Relaxed structures from a DFT study of the etch step (*GeH)(*Si)2Si(OH) + HF(g) + H2O(g) → (*Si)2SiF(OH) + *GeH2 + H2O(g) (HF breaking the Si-Ge dimer bond, with H2O as the proton's relay) on Si0.5Ge0.5(100), with OH on each dimer's Si and H on its Ge, on alternate sides of the row

They can include metastable forms, forms that only their symmetry keeps from distorting, and reference structures, such as a clean host or a free molecule. Many lattices were held, and may come from another functional. Learned potentials proposed many of the starting structures, and made any amorphous part.

A slab (1 F, 28 Ge, 27 H, 5 O and 28 Si atoms), relaxed in r2SCAN+rVV10 with the first 32 atoms held:
89
Lattice="11.0667 0 0 0 11.0667 0 0 0 27.5" pbc="T T F"
H 3.598 0.842 6.015
H 9.121 0.841 6.005
H 4.704 1.916 6.021
H 10.257 1.954 6.036
H 0.807 3.582 6.037
H 6.372 3.599 6.017
H 1.93 4.685 6.029
H 7.483 4.721 6.046
H 9.133 6.326 6.044
H 3.584 6.371 6
H 4.724 7.489 6.036
H 10.237 7.505 6.044
H 0.831 9.102 6.049
H 6.342 9.119 6.042
H 1.928 10.234 6.017
H 7.467 10.225 6.018
Ge 2.767 0 6.959
Ge 8.3 0 6.959
Si 0 2.767 6.959
Ge 5.533 2.767 6.959
Ge 2.767 5.533 6.959
Si 8.3 5.533 6.959
Si 0 8.3 6.959
Si 5.533 8.3 6.959
Si 1.383 1.383 8.343
Ge 6.917 1.383 8.343
Si 4.15 4.15 8.343
Ge 9.683 4.15 8.343
Si 1.383 6.917 8.343
Si 6.917 6.917 8.343
Ge 4.15 9.683 8.343
Ge 9.683 9.683 8.343
Si 2.721 2.81 9.674
Si 0.053 5.513 9.704
Ge 5.535 5.533 9.725
Ge 2.755 8.279 9.746
Si 8.253 8.303 9.688
Si 5.543 11.052 9.719
Ge 0.004 0.041 9.765
Ge 8.337 2.738 9.79
Ge 4.106 1.385 10.998
Ge 9.663 6.9 10.988
Si 1.366 4.127 11.135
Si 6.939 4.163 11.065
Si 1.4 9.697 11.072
Si 9.725 1.398 11.231
Ge 4.161 6.918 11.227
Ge 6.9 9.669 11.168
Ge 5.53 2.786 12.374
Si 8.282 5.54 12.367
Ge 11.053 8.315 12.379
Si 2.761 11.054 12.385
Si 0.046 2.76 12.581
Ge 2.725 5.492 12.62
Si 5.536 8.306 12.646
Ge 8.347 11.055 12.627
Si 1.443 1.284 13.848
Si 6.983 6.84 13.842
Ge 6.849 1.442 13.924
Ge 9.649 4.233 13.861
Si 9.774 9.609 13.916
Si 4.081 9.76 13.857
Ge 4.217 4.085 13.965
Ge 1.287 6.973 13.954
Si 5.011 0.46 15.091
Si 6.048 5.094 15.132
Ge 8.785 7.79 15.126
Ge 2.241 8.892 15.133
Si 0.453 10.613 15.126
Ge 3.257 2.178 15.156
Ge 7.777 3.336 15.163
Si 10.508 6.054 15.173
H 2.862 2.512 16.61
H 8.18 2.976 16.616
H 8.352 8.153 16.566
H 2.657 8.487 16.57
O 10.96 11.015 16.609
O 5.571 5.537 16.658
O 5.427 11.038 16.654
O 10.76 5.698 16.77
H 6.274 0.293 16.982
H 0.26 4.95 16.982
H 6.232 5.966 17.21
H 0.497 0.353 17.269
H 4.206 10.708 17.834
H 3.171 9.607 18.164
H 2.351 0.35 18.426
F 1.565 0.952 18.389
O 3.469 10.481 18.444

A slab (1 F, 28 Ge, 25 H, 4 O and 28 Si atoms), relaxed in r2SCAN+rVV10 with the first 32 atoms held:
86
Lattice="11.0667 0 0 0 11.0667 0 0 0 27.5" pbc="T T F"
H 3.598 0.842 6.015
H 9.121 0.841 6.005
H 4.704 1.916 6.021
H 10.257 1.954 6.036
H 0.807 3.582 6.037
H 6.372 3.599 6.017
H 1.93 4.685 6.029
H 7.483 4.721 6.046
H 9.133 6.326 6.044
H 3.584 6.371 6
H 4.724 7.489 6.036
H 10.237 7.505 6.044
H 0.831 9.102 6.049
H 6.342 9.119 6.042
H 1.928 10.234 6.017
H 7.467 10.225 6.018
Ge 2.767 0 6.959
Ge 8.3 0 6.959
Si 0 2.767 6.959
Ge 5.533 2.767 6.959
Ge 2.767 5.533 6.959
Si 8.3 5.533 6.959
Si 0 8.3 6.959
Si 5.533 8.3 6.959
Si 1.383 1.383 8.343
Ge 6.917 1.383 8.343
Si 4.15 4.15 8.343
Ge 9.683 4.15 8.343
Si 1.383 6.917 8.343
Si 6.917 6.917 8.343
Ge 4.15 9.683 8.343
Ge 9.683 9.683 8.343
Si 2.728 2.789 9.675
Si 0.047 5.527 9.703
Ge 5.534 5.533 9.727
Ge 2.757 8.276 9.748
Si 8.278 8.292 9.688
Si 5.532 11.056 9.717
Ge 11.064 0.047 9.767
Ge 8.331 2.743 9.789
Ge 4.094 1.362 11.037
Ge 9.692 6.921 11.036
Si 1.363 4.124 11.093
Si 6.937 4.166 11.071
Si 1.399 9.703 11.066
Ge 6.909 9.668 11.121
Si 9.713 1.403 11.232
Ge 4.16 6.915 11.231
Ge 5.523 2.784 12.384
Si 8.284 5.547 12.376
Ge 0.029 8.363 12.443
Si 2.73 11.014 12.434
Si 0.039 2.792 12.55
Ge 2.707 5.459 12.588
Si 5.573 8.32 12.604
Ge 8.303 11.06 12.601
Si 1.433 1.341 13.825
Si 6.974 6.844 13.842
Ge 6.82 1.432 13.94
Ge 9.64 4.232 13.869
Si 9.711 9.631 13.914
Si 4.136 9.74 13.852
Ge 4.21 4.094 13.966
Ge 1.309 6.935 13.958
Si 11.031 0.065 15.137
Si 4.992 0.443 15.14
Si 6.068 5.079 15.135
Ge 8.779 7.781 15.13
Ge 3.252 2.185 15.161
Ge 7.771 3.327 15.159
Si 10.517 6.037 15.174
Ge 2.991 8.156 15.226
H 4.072 7.078 15.488
O 10.121 1.172 15.943
F 0.8 10.301 16.239
H 9.362 0.872 16.453
H 2.832 2.509 16.614
H 8.125 3.014 16.632
H 8.353 8.149 16.571
H 2.565 8.64 16.61
O 5.808 5.433 16.734
O 10.84 5.511 16.71
O 5.36 10.962 16.666
H 5.19 6.154 16.904
H 5.441 0.561 17.355
H 11.03 6.183 17.372

A slab (1 F, 28 Ge, 25 H, 4 O and 28 Si atoms), relaxed in r2SCAN+rVV10 with the first 32 atoms held:
86
Lattice="11.0667 0 0 0 11.0667 0 0 0 27.5" pbc="T T F"
H 3.598 0.842 6.015
H 9.121 0.841 6.005
H 4.704 1.916 6.021
H 10.257 1.954 6.036
H 0.807 3.582 6.037
H 6.372 3.599 6.017
H 1.93 4.685 6.029
H 7.483 4.721 6.046
H 9.133 6.326 6.044
H 3.584 6.371 6
H 4.724 7.489 6.036
H 10.237 7.505 6.044
H 0.831 9.102 6.049
H 6.342 9.119 6.042
H 1.928 10.234 6.017
H 7.467 10.225 6.018
Ge 2.767 0 6.959
Ge 8.3 0 6.959
Si 0 2.767 6.959
Ge 5.533 2.767 6.959
Ge 2.767 5.533 6.959
Si 8.3 5.533 6.959
Si 0 8.3 6.959
Si 5.533 8.3 6.959
Si 1.383 1.383 8.343
Ge 6.917 1.383 8.343
Si 4.15 4.15 8.343
Ge 9.683 4.15 8.343
Si 1.383 6.917 8.343
Si 6.917 6.917 8.343
Ge 4.15 9.683 8.343
Ge 9.683 9.683 8.343
Si 2.729 2.789 9.675
Si 0.047 5.529 9.703
Ge 5.533 5.533 9.726
Ge 2.756 8.276 9.748
Si 8.277 8.293 9.688
Si 5.532 11.056 9.717
Ge 11.065 0.045 9.766
Ge 8.332 2.741 9.789
Ge 4.094 1.362 11.037
Ge 9.693 6.925 11.037
Si 1.364 4.126 11.091
Si 6.934 4.163 11.068
Si 1.398 9.702 11.068
Ge 6.909 9.669 11.123
Si 9.713 1.4 11.231
Ge 4.16 6.914 11.233
Ge 5.522 2.784 12.385
Si 8.276 5.551 12.367
Si 2.729 11.016 12.434
Si 0.041 2.792 12.543
Ge 0.024 8.369 12.45
Ge 2.706 5.46 12.589
Si 5.571 8.322 12.605
Ge 8.304 11.059 12.606
Si 1.432 1.345 13.824
Ge 9.633 4.234 13.85
Si 6.978 6.849 13.842
Ge 6.822 1.432 13.94
Si 9.708 9.634 13.928
Si 4.131 9.741 13.853
Ge 4.211 4.095 13.968
Ge 1.308 6.937 13.958
Si 11.033 0.062 15.144
Si 5.004 0.433 15.143
Si 6.071 5.084 15.133
Ge 8.781 7.778 15.14
Ge 3.261 2.179 15.162
Ge 7.767 3.326 15.156
Si 10.516 6.027 15.164
Ge 2.994 8.15 15.227
H 4.075 7.067 15.466
O 9.99 1.014 15.988
F 0.864 10.324 16.215
H 10.323 1.822 16.393
H 2.825 2.515 16.608
H 8.141 3.024 16.626
H 8.35 8.139 16.58
H 2.577 8.613 16.619
O 5.819 5.438 16.733
O 10.838 5.448 16.686
O 5.382 10.937 16.655
H 5.216 6.169 16.908
H 5.936 0.436 17.201
H 0.013 6.094 17.357

A slab (1 F, 28 Ge, 27 H, 5 O and 28 Si atoms), relaxed in r2SCAN+rVV10 with the first 32 atoms held:
89
Lattice="11.0667 0 0 0 11.0667 0 0 0 27.5" pbc="T T F"
H 3.598 0.842 6.015
H 9.121 0.841 6.005
H 4.704 1.916 6.021
H 10.257 1.954 6.036
H 0.807 3.582 6.037
H 6.372 3.599 6.017
H 1.93 4.685 6.029
H 7.483 4.721 6.046
H 9.133 6.326 6.044
H 3.584 6.371 6
H 4.724 7.489 6.036
H 10.237 7.505 6.044
H 0.831 9.102 6.049
H 6.342 9.119 6.042
H 1.928 10.234 6.017
H 7.467 10.225 6.018
Ge 2.767 0 6.959
Ge 8.3 0 6.959
Si 0 2.767 6.959
Ge 5.533 2.767 6.959
Ge 2.767 5.533 6.959
Si 8.3 5.533 6.959
Si 0 8.3 6.959
Si 5.533 8.3 6.959
Si 1.383 1.383 8.343
Ge 6.917 1.383 8.343
Si 4.15 4.15 8.343
Ge 9.683 4.15 8.343
Si 1.383 6.917 8.343
Si 6.917 6.917 8.343
Ge 4.15 9.683 8.343
Ge 9.683 9.683 8.343
Si 2.722 2.809 9.677
Si 0.055 5.51 9.702
Ge 5.54 5.529 9.722
Ge 2.761 8.276 9.745
Si 8.252 8.305 9.691
Si 5.538 11.058 9.724
Ge 0.002 0.04 9.762
Ge 8.332 2.737 9.791
Ge 4.108 1.396 11.014
Ge 9.662 6.893 10.983
Si 1.368 4.127 11.137
Si 6.933 4.156 11.071
Si 1.406 9.701 11.062
Si 9.715 1.389 11.227
Ge 4.175 6.917 11.223
Ge 6.895 9.674 11.172
Ge 5.53 2.791 12.406
Si 8.281 5.535 12.362
Ge 11.064 8.31 12.357
Si 2.757 11.053 12.388
Ge 8.325 -0.001 12.64
Si 0.034 2.752 12.569
Ge 2.747 5.489 12.613
Si 5.537 8.311 12.653
Si 1.431 1.292 13.843
Ge 9.63 4.205 13.848
Si 6.997 6.844 13.84
Ge 1.312 6.977 13.925
Si 9.762 9.588 13.885
Si 4.079 9.77 13.864
Ge 6.827 1.439 13.971
Ge 4.227 4.11 14.001
Si 4.972 0.464 15.146
Si 10.569 5.987 15.114
Ge 8.856 7.725 15.094
Ge 2.24 8.891 15.14
Si 0.441 10.589 15.071
Ge 3.237 2.193 15.159
Ge 7.765 3.345 15.196
Si 6.064 5.143 15.178
H 2.806 2.503 16.612
H 8.204 2.985 16.637
O 10.898 5.438 16.643
H 8.541 8.016 16.573
H 2.627 8.55 16.595
O 10.872 10.97 16.578
O 5.338 0.074 16.717
O 5.687 5.672 16.693
H 5.942 6.576 16.927
H 5.336 10.193 16.936
H 0.353 0.436 17.166
H 0.304 6.032 17.234
H 8.847 10.519 17.17
H 7.417 0.089 17.258
F 6.249 8.641 17.291
H 7.038 9.228 17.389
O 7.964 10.415 17.561

A slab (28 Ge, 24 H, 4 O and 28 Si atoms), relaxed in r2SCAN+rVV10 with the first 32 atoms held:
84
Lattice="11.0667 0 0 0 11.0667 0 0 0 27.5" pbc="T T F"
H 3.598 0.842 6.015
H 9.121 0.841 6.005
H 4.704 1.916 6.021
H 10.257 1.954 6.036
H 0.807 3.582 6.037
H 6.372 3.599 6.017
H 1.93 4.685 6.029
H 7.483 4.721 6.046
H 9.133 6.326 6.044
H 3.584 6.371 6
H 4.724 7.489 6.036
H 10.237 7.505 6.044
H 0.831 9.102 6.049
H 6.342 9.119 6.042
H 1.928 10.234 6.017
H 7.467 10.225 6.018
Ge 2.767 0 6.959
Ge 8.3 0 6.959
Si 0 2.767 6.959
Ge 5.533 2.767 6.959
Ge 2.767 5.533 6.959
Si 8.3 5.533 6.959
Si 0 8.3 6.959
Si 5.533 8.3 6.959
Si 1.383 1.383 8.343
Ge 6.917 1.383 8.343
Si 4.15 4.15 8.343
Ge 9.683 4.15 8.343
Si 1.383 6.917 8.343
Si 6.917 6.917 8.343
Ge 4.15 9.683 8.343
Ge 9.683 9.683 8.343
Si 2.721 2.811 9.673
Si 0.052 5.516 9.705
Ge 5.54 5.526 9.725
Ge 2.756 8.275 9.746
Si 8.255 8.304 9.69
Si 5.547 11.051 9.718
Ge 0 0.042 9.764
Ge 8.334 2.737 9.791
Ge 4.115 1.392 10.992
Ge 9.664 6.902 10.995
Si 1.364 4.13 11.133
Si 6.937 4.156 11.075
Si 1.396 9.696 11.064
Si 9.717 1.394 11.234
Ge 4.167 6.911 11.223
Ge 6.905 9.671 11.172
Ge 5.534 2.773 12.394
Si 8.283 5.537 12.37
Ge 11.05 8.326 12.386
Si 2.765 11.054 12.36
Si 0.035 2.765 12.573
Ge 2.729 5.488 12.618
Si 5.541 8.302 12.639
Ge 8.337 11.062 12.648
Si 1.448 1.29 13.813
Si 6.984 6.837 13.843
Si 4.086 9.767 13.826
Ge 9.635 4.223 13.867
Ge 1.295 6.977 13.944
Si 9.767 9.612 13.936
Ge 6.837 1.434 13.968
Ge 4.21 4.08 13.976
Si 5.007 0.427 15.127
Si 6.045 5.093 15.138
Ge 8.8 7.768 15.128
Ge 2.261 8.894 15.117
Si 0.488 10.614 15.086
Ge 3.252 2.156 15.151
Ge 7.772 3.334 15.189
Si 10.536 6.024 15.155
H 2.801 2.486 16.597
H 8.186 2.992 16.638
H 8.363 8.13 16.57
H 2.673 8.568 16.573
O 0.037 11.058 16.621
O 10.883 5.478 16.682
O 5.566 5.556 16.659
O 5.465 11.025 16.652
H 0.528 0.716 17.022
H 4.888 10.392 17.09
H 6.228 6.01 17.191
H 0.32 6.069 17.25
